NbV₄W₅ (P4/mmm) was studied in SevenNet-0 (machine-learned potential), where its Hill-averaged shear modulus G_H equals 31.60 GPa, its VRH Young's modulus equals 90.65 GPa, its stiffness matrix element C11 equals 312.8 GPa, its stiffness matrix element C12 equals 193.0 GPa, its stiffness matrix element C13 equals 197.6 GPa and its stiffness matrix element C33 equals 269.0 GPa.